Calculated properties

According to rVV10+SOC, ScTiPt intermetallic (space group No. 189) has a theoretical band gap Eg of 0.00 eV. According to hybrid DFT (HSE06), a Cs_Ba center (site 1 of 2) in sodium barium ruthenium oxide NaBa3Ru2O9 (space group No. 164) (substituted fraction x = 1/6) has an electronic density of states near the Fermi level (within about 0.4 eV) of 0.404 states/eV per atom. At the hybrid DFT (HSE06) level, AuAsO3 (space group C2/m) shows a theoretical largest energy gap near the Fermi level of 0.339 eV and a theoretical HOMO-LUMO gap of 0.339 eV. According to DFT-PBEsol, Cu5Sn intermetallic (space group No. 65) has a mean atomic volume of 13.0 Å3/atom. At the DFT (r2SCAN) level, a neutral Ni vacancy (site 5 of 7) in CoNi7Ge4 (space group Pm) (24-atom cell) shows an average nearest-neighbor outward relaxation at the defect site of -0.017 angstrom and a largest atomic shift in the host crystal of 0.059 angstrom. At the hybrid DFT (HSE06) level, a (11-20) surface slab of copper iridium sulfide CuIrS2 (thickness ≈ 14 Å, indices referred to the ordered cell) shows a theoretical Eg (direct) of 1.185 eV. At the DFT (r2SCAN) level, a Cl_F center (site 1 of 6) in palladium silver fluoride PdAgF6 (space group No. 2) (substituted fraction x = 1/36) (remark: doubtful: the average over energy may be far from the value at the Fermi level itself, and can even change the other way) shows an electronic density of states near the Fermi level (within about 0.4 eV) of 0.478 states/eV per atom. According to PET-OMat-S+D3(BJ) (machine-learned potential), the zirconium tin selenide Zr2Sn3Se10 (space group No. 12) has a mean atomic volume of 25.3 Å3/atom. At the DFT-PBEsol level, the (11-20) facet of magnesium cadmium selenide MgCdSe2 (space group No. 166) (7.9 Å slab) shows a conduction band minimum below the vacuum level of 4.50 eV. According to DFT (r2SCAN), the (100) facet of lanthanum gallium selenide La5GaSe4 (space group No. 87) (9.6 Å slab) has a surface energy σ of 0.90 J/m2. According to SevenNet-l3i5 (machine-learned potential), the hafnium zirconium nitride Hf2Zr3N4 (space group No. 164) has a minimum optical phonon frequency ω_min at the Γ point (imaginary modes negative) of 59.86 cm-1. At the DFT (r2SCAN) level, a Zn_Mn center in V2MoMn intermetallic (space group No. 225) (substituted fraction x = 1/8) shows an energy of substitution of 0.47 eV. According to DFT (LDA), a neutral Ge vacancy (site 1 of 10) in Ge5Si2 (space group R3m) (42-atom cell, Si-rich) (remark: doubtful: it includes the strain energy of another functional's geometry) has an E_f of 2.80 eV. According to DFT-PBEsol, a neutral V_Rh center (site 3 of 3) in La2Rh4Ga3Al intermetallic (space group No. 115) (30-atom cell, μi = μi(pure element)) has an E_f of 1.81 eV. According to DFT-PBEsol, a Sr_Ba center (site 1 of 2) in barium hafnium indium oxide Ba3Hf2InO9 (space group No. 164) (substituted fraction x = 1/6) has an energy of substitution of 0.19 eV. At the TM level, a neutral O_i center in Mo4S3Se2Te3 (space group No. 6) (24-atom cell, μi = μi(pure element)) (remark: doubtful: it includes the strain energy of another functional's geometry) shows an E_f of 0.56 eV.